Simulation summary

At the DFT-r2SCAN level, hexagonal neodymium copper tin sulfide (Nd3CuSnS7) in P63, No. 173 shows a volume per atom of 22.9 A^3/atom.

At the DFT-r2SCAN level, monoclinic intermetallic Mg2Ni2Al in C2/c, No. 15 shows a volume per atom of 15.2 A^3/atom.

According to r2SCAN+rVV10, hexagonal barium titanium selenide has a volume per atom of 25.7 A^3/atom.

According to DFT-r2SCAN, Mn2Ni2IrPtAl2 in P-4m2 has a volume per atom of 13.3 A^3/atom.

At the DFT-r2SCAN level, Rh5Ga2P in Pbam shows a volume per atom of 13.5 A^3/atom.

According to DFT-r2SCAN, monoclinic intermetallic Ba6NiAg2 in P21/c, No. 14 has a volume per atom of 44.3 A^3/atom.

At the r2SCAN+U level, MgMn5Ti(PO4)6 in P1 shows a volume per atom of 12.6 A^3/atom.

At the DFT-r2SCAN level, hexagonal strontium cobalt germanide (SrCo3Ge2) in P63/mmc, No. 194 shows a volume per atom of 17.0 A^3/atom.

At the DFT-r2SCAN level, triclinic silver chromium titanium sulfide (AgCrTiS4) in P1, No. 1 shows a volume per atom of 19.6 A^3/atom.

At the r2SCAN+rVV10 level, triclinic C10H11N3O3 in P-1, No. 2 shows a volume per atom of 8.9 A^3/atom.

At the DFT-r2SCAN level, monoclinic intermetallic Ag7In2Ga2 in C2/m, No. 12 shows a volume per atom of 18.8 A^3/atom.

At the DFT-r2SCAN level, monoclinic bismuth aluminum oxide (Bi5Al2O12) in C2/m, No. 12 shows a volume per atom of 13.2 A^3/atom.